First-principles data

hafnon (hafnium(IV) silicate), Ti-N pair (TiHf–NO), charge 0, spin 1/2, about Cs symmetry, nucleus: Hf with 7 O at 2.10 to 2.28 Å and 1 N at 2.31 Å, 2.31 Å from the atom with the most spin by r2SCAN on HSE06 geometries => net spin on the atom (in its Voronoi cell) -0.011 electrons